Sr-Au-Sn compound SrAu2Sn2 [P4/nmm], (1 0 0) facet, 4.6 Å film by rMS-RPBEl => electron work function 3.29 eV
δ′-Ti2N [I41/amd], Y substituting for Ti, 1 in 20 by HSE => substitutional energy 1.71 eV